Calculated properties

* diamond cubic Si (Fd-3m), Cu on Si's site, charge -2, spin 1/2, about Cs symmetry, nucleus: Si with 1 Cu at 2.31 Å and 3 Si at 2.34 to 2.37 Å, with the most spin: r2SCAN on HSE06 geometries net unpaired spin inside the atomic Voronoi polyhedron 0.214 electrons